Simulation summary

Within r2SCAN+rVV10 on rev-vdW-DF2 geometries, an ordered monolayer of the thiol C12H26S (R-SH → RS* + ½ H2, R = dodecyl) on pristine Ti(0001) (3.85 molecules per nm², 2 per cell) (remark: not checked against measurements; r2SCAN+rVV10's magnetism here may be an artefact; without spin, though the layer may be magnetic) is found to have a ΔE_rxn per molecule (vs uncoated surface + gas, negative if favourable) of -4.06 eV.
Within PBEsol ΔSCF on r2SCAN+rVV10 geometries, an I atom (bonded to In of the surface) of reacted SiH2I2 (split into H2ISi (on In and P) and I (on In)) on bare InP(110) surface (coverage 0.68 per nm²) (remark: its lab check passed, but had no case like this; other products may be lower) is found to have an I 3d5/2 core-level binding energy (CLBE, from the surface's pre-adsorption vacuum level, aligned to one measured peak) of 623.84 eV.
Within PBEsol, N in an interstitial site at the Si-terminated CoSi2(111)–Ti(0001) coincidence boundary (one solute atom per 0.86 nm², matched at 7:12 surface cells, rotated by 10.9°, Ti strained by -2.2% and -2.2%) (remark: the same calculation in r2SCAN missed its lab check; an idealized interface, with no sites tried inside the Ti; the partner has distorted; the fracture surfaces are metastable; the interface was relaxed in a higher electronic state; the conductor would break within itself first) is found to have a Δ(2γ_int) per solute atom in the Rice-Wang model, solute on the CoSi2 fracture surface (negative = embrittling) of 3.86 eV.
An O atom (neighbours Ga at 1.84 Å (which has 4 O), Ga at 1.89 Å (4 O), In at 2.10 Å (6 O)) in amorphous In-Ga oxide (In:Ga = 1:5) (defect-free, quenched sample 2, 1 eV broadening, energy scale calibrated to ZnO's measured peak) was studied in r2SCAN with a full core hole (remark: such values missed their lab check; a learned potential made the glass), where its X-ray absorption onset E_onset at the O K edge (0.25 Mb criterion) equals 532.64 eV, its O K-edge XAS intensity-weighted average energy (IWAE, 528–548 eV) equals 538.82 eV, its photon energy of the 1st of 3 absorption maxima at the oxygen K edge equals 534.8 eV, its photon energy of O K-edge absorption peak 2 of 3 equals 538.1 eV and its O K-edge XAS peak energy E_peak (3rd of 3) equals 546.1 eV.
the reaction CH3OH* → CH3* + OH* on Ru(0001) precovered with 2.9 tmm per nm² (1.02 nm² cell, tmm: trimethylenemethane) was studied in r2SCAN+rVV10//rev-vdW-DF2 (remark: not checked against measurements), where its reaction energy relative to isolated adsorbed species, without coadsorbate interactions equals -0.85 eV.
Within HSE06, a Si dangling bond back-bonded to three O atoms near the interface of SiO2 on Si0.75Ge0.25(001) strained to Si (3.6 Å into the amorphous SiO2 from interface 2, total charge 0, reaction: Si• + H2O → Si-OH + H) (remark: one path at one site in one model; the bonds that change differ from those named; the released atom ends up bonded, not free; not checked against measurements) is found to have an activation energy for the reverse reaction, Ea,r of 1.97 eV.
A surface Al atom (bonded to 3 N, and to O of the adsorbate; level with the adsorbate-free surface's top heavy atom; Al-N 1.83 to 1.94 Å, Al-adsorbate O 1.90 Å) beside intact adsorbed CoCp(CO)2 on bare AlN(10-10) surface (coverage 1.08 per nm²) was studied in r2SCAN ΔSCF on r2SCAN+rVV10 geometries (remark: its lab check passed, but had no case like this; its calibration, in a metal, may not carry over), where its Al 2p3/2 core-level binding energy (CLBE, from the surface's pre-adsorption vacuum level, aligned to one measured peak) equals 78.89 eV.
Within HSE06, a defect pair of a nitrogen-for-arsenic substitution and a silicon-for-gallium substitution in GaAs (gallium arsenide) (charge 0, spin 1/2, about Cs symmetry) (remark: this charge is never the stable one; probably depends on the cell's size) is found to have a total net spin on arsenic atoms of 0.38 electrons, a total net spin on gallium atoms of 0.47 electrons, a total net spin on nitrogen atoms of 0.07 electrons and a total net spin on silicon atoms of 0.10 electrons.
The reaction O-SiHCl2* + H2O → O-SiHCl(OH)* + HCl (co-reactant's ligand exchange; following O-H* + SiHCl3 → O-SiHCl2* + HCl; the grafted Si is bonded to one O of the surface) on α-cristobalite SiO2(101) with 4.9 single Si-OH groups per nm² (1.63 nm² cell) was studied in transition-state theory on ωB97M-V//r2SCAN+rVV10 with a CCSD(T) cluster correction (remark: r2SCAN+rVV10 missed its lab check on barriers), where its log10(rate/s⁻¹) per free site from the gas at 1 Torr, 100 °C equals 1.8, its log10(rate/s⁻¹) per free site from the gas at 1 Torr, 200 °C equals 1.8, its log10(rate/s⁻¹) per free site from the gas at 1 Torr, 300 °C equals 1.8, its log10(rate/s⁻¹) per free site from the gas at 1 Torr, 400 °C equals 1.8, its log10(k/s⁻¹) from the adsorbed state at 100 °C equals 5.7 and its log10(k/s⁻¹) from the adsorbed state at 200 °C equals 7.1.
Se-doped InSb (F-43m, 4.5×10²⁰ cm⁻³, 3.12% of Sb sites substituted) (periodic array of neutral dopants, at the undoped r2SCAN+rVV10 lattice) was studied in r²SCAN (remark: the same calculation in HSE06 missed its lab check), where its optical effective mass change with SOC relative to the value without SOC (undoped host, rigid bands, equal electron count) equals -1 %.
Within PW6B95-D3(BJ)//ωB97X-D3(BJ), the gas-phase silylation reaction Ti(CH3)Cl3 + SiHCl3 → Ti(SiCl3)Cl3 + CH4 (remark: not checked against measurements) is found to have an activation enthalpy at 298 K relative to the separated reactants on the singlet surface of 111.0 kJ mol⁻¹.
one B atom on free-standing monolayer 1H-MoS2 with O in place of one S of the upper face was studied in HSE06-D3(BJ) on r2SCAN+rVV10 geometries (remark: barely checked against measurements; a lower state that displaces an atom of the sheet isn't counted), where its adsorption energy E_ads at the most favourable site (referenced to the free atom, positive means bound) equals 3.34 eV and its energy of the deepest site relative to adsorption on the pristine sheet equals -0.39 eV.